Simulation summary

| Compound | Space group | System | Functional | Remark | Result |
|---|---|---|---|---|---|
| orthorhombic manganese cobalt boride (MnCoB2) | Pmc2_1 | (010) surface plane, 4.0 Å slab | HSE | - | largest spin moment on one atom 3.852 μB |
| monoclinic Fe4Pt3Pd2 intermetallic | C2/m | (001) surface plane, 7.7 Å slab | HSE | doubtful: it includes the strain energy of another functional's geometry | surface energy 1.90 J/m² |
| trigonal Hf2S4Se2Sn | P3m1 | P replacing S (PS) (site 4 of 4), 1/16 substitution | DFT-LDA | doubtful: it includes the strain energy of another functional's geometry | substitution energy 2.57 eV |
| monoclinic barium lanthanum nitride (Ba2LaN2) | C2/m | - | rev-vdW-DF2 | - | calculated band gap 0.00 eV |
| lithium niobate-type MgO3Ti | - | H replacing O (HO), 1/24 substitution | GGA-PBEsol | - | net spin moment of the cell 1 μB; largest spin moment on one atom 0.322 μB |
| monoclinic CGe3Si | Cm | (010) surface plane, 7.3 Å slab | GGA-PBEsol | - | electron affinity 4.50 eV |
| Ti4C2SbP | P-6m2 | - | HSE12s | - | density of states within about 0.4 eV of the Fermi level 0.394 states/eV per atom |
| rhombohedral silver oxide (Ag3O2) | R-3m | - | AM05 | - | volume 15.5 Å³ per atom |
| rhombohedral Cd7Se5Te2 | R3m | - | r²SCAN | - | lattice constant a 4.423 Å; lattice constant c 75.82 Å |
| barium cobalt nitride (BaCo2N2) | - | (101)-cut slab, thickness ≈ 8 Å, indices referred to the ordered cell, Cu substituted for the outermost Co | r²SCAN | doubtful | electron affinity 2.70 eV |
| orthorhombic NiSe2 | - | (100) surface plane, 9.7 Å slab | HSE | doubtful: it includes the strain energy of another functional's geometry | surface energy 0.66 J/m² |
| rhombohedral sodium technetium iodide (Na2TcI6) | R-3 | two-dimensional structure, 1-layer | HSE | doubtful: the cells may be in different spin or electronic states, so their differences needn't come from the stated change | work function 6.36 eV |
| orthorhombic lead cadmium sulfide (Pb3CdS4) | Imm2 | (100) surface plane, 10.1 Å slab | HSE12+SOC | - | calculated band gap 1.48 eV |
| orthorhombic Ta4Ni3 intermetallic | Cmmm | - | HISS | - | density of states within about 0.4 eV of the Fermi level 0.609 states/eV per atom |
| orthorhombic Ge2Sc7Te2 | Imm2 | - | r²SCAN | - | volume 22.4 Å³ per atom |
| rhombohedral La8P3Se5 | R-3m | neutral missing Se atom (VSe) (site 1 of 3), relative to the pure elements, supercell of 32 atoms | GGA-PBEsol | - | formation energy 4.72 eV |
| monoclinic hafnium tantalum carbide (Hf2Ta4C5) | C2/m | N replacing C (NC) (next to 6 Hf), 1/15 substitution | HISS | - | density of states within about 0.4 eV of the Fermi level 0.208 states/eV per atom |
| Y3PdZn3Si2 | P-62m | - | GGA-PBEsol | - | bulk modulus 96 GPa |
| hexagonal AsAuC2Mn4 | P-6m2 | (11-20) surface plane, 4.4 Å slab | r2SCAN+rVV10 | - | net magnetic moment 1.46 μB per atom |
| tetragonal beryllium silver iodide (BeAg2I4) | I-42m | (101) surface plane, 16.7 Å slab | HSE | - | surface energy 0.07 J/m² |
| tetragonal CaMg2Cu4 intermetallic | I4/mmm | (100) surface plane, 16.4 Å slab | r²SCAN | - | surface energy 1.25 J/m² |
| tetragonal strontium magnesium iridium germanide (SrMgIrGe2) | I-4m2 | neutral native Ge interstitial (Ge_i), 25 atoms/cell | r²SCAN | - | largest shift of a host atom 1.204 Å |
| rhombohedral Cd4HgS3Se2 | R3m | (010) surface plane, 8.4 Å slab | HSE | - | electron affinity 4.15 eV |
| monoclinic GeS3Sc5Se2 | C2/m | - | SG4 | doubtful: it includes the strain energy of another functional's geometry | energy of mixing from Sc5GeSe5 and Sc5GeS5 in the C2/m structure 12.15 meV/atom |